Calculated properties

Compound, Symmetry, Functional, Result
BiCu2O6P, "Pnma, No. 62", r2SCAN meta-GGA, 44 component of the elastic stiffness tensor in Voigt notation 48.6 GPa; 55 component of the elastic stiffness tensor in Voigt notation 44.4 GPa; 66 component of the elastic stiffness tensor in Voigt notation 29.6 GPa
Mn2O8V3, "C2/m, No. 12", r²SCAN+U, net spin moment 0.00 μB/atom
AgF6PdSr, "P-31c, No. 163", r2SCAN meta-GGA, electric field gradient Vzz at F 13.9 ×10²¹ V/m²; η of the EFG at F 0.26
ordered ScRhGa1.5Al0.5, "Cm, No. 8", r2SCAN meta-GGA, Sc 3d PDOS per atom integrated over occupied states 1.7; normalized first moment of the occupied Sc 3d projected density of states about EF -2.06 eV; Rh 4d PDOS per atom integrated over occupied states 8.4; normalized first moment of the occupied Rh 4d projected density of states about EF -2.74 eV; Ga 4s PDOS per atom integrated over occupied states 1.1; normalized first moment of the occupied Ga 4s projected density of states about EF -6.90 eV
Pd4PtTi, "Cmmm, No. 65", r2SCAN meta-GGA, compression modulus 200 GPa
H4I4InN, "I4_1/a, No. 88", r²SCAN+rVV10, hull distance 1 meV/atom; cohesive energy Ec 2.80 eV atom⁻¹; ρ_calc 4.02 g cm⁻³; SOC-corrected formation energy -0.538 eV atom⁻¹
IrMg2, "I4/mcm, No. 140", r2SCAN meta-GGA, Ir 5d partial density of states at the Fermi level per eV per Ir atom 0.60
LaPPd2, "Cmcm, No. 63", HSE06 hybrid DFT, computed bandgap 0.00 eV
O12TaTi5, "C2/m, No. 12", r²SCAN+U, Ti 3d PDOS per atom integrated over occupied states 1.9; normalized first moment of the occupied Ti 3d projected density of states about the VBM -5.74 eV; Ta 5d PDOS per atom integrated over occupied states 2.3; normalized first moment of the occupied Ta 5d projected density of states about the VBM -6.65 eV; O 2p PDOS per atom integrated over occupied states 4.9; normalized first moment of the occupied O 2p projected density of states about the VBM -5.20 eV
Mg2Pd3Au4, C2/m, r2SCAN meta-GGA, mean Bader charge on magnesium atoms 1.64 e; mean Bader charge on palladium atoms -0.35 e; mean Bader charge on gold atoms -0.56 e
NiO6PdPt2, "Cmmm, No. 65", r²SCAN+U, 44 component of the elastic stiffness tensor in Voigt notation 24.9 GPa; 55 component of the elastic stiffness tensor in Voigt notation 66.3 GPa; 66 component of the elastic stiffness tensor in Voigt notation 78.0 GPa
Ca3Rh2Sb3, "Cmcm, No. 63", r2SCAN meta-GGA, σ_abs/V for a small spherical nanoparticle in water at λ = 400–700 nm 19 μm²/μm³; σ_abs/V for a small spherical nanoparticle in water at λ = 700–1350 nm 8.1 μm²/μm³
Cr2GeS4, "Fd-3m, No. 227", r2SCAN meta-GGA, net spin moment 0.86 μB/atom
Heusler GeMnPd2, -, r2SCAN meta-GGA, unscreened intraband plasma energy 6.42 eV; lowest plasmon energy 13.33 eV; plasmonic figure of merit −ε′/ε″ at 633 nm 0.31; solar energy absorption of an opaque layer 40 %; light transmittance τv of a 10 nm layer 48 %; average interband dielectric loss factor ε″ over the 800–2500 nm band 17
BiCdI, "P2_1/m, No. 11", r²SCAN+rVV10, "m* of holes at 19° from the a-axis 0.35 m₀; b-axis hole mass mh,b 0.54 m₀; hole effective mass at 19° from the c* axis 3.6 m₀"
AgAl4Zn7, "P-3m1, No. 164", r2SCAN meta-GGA, real part of the dielectric constant at a wavelength of 633 nm -42; ε2 at 633 nm 22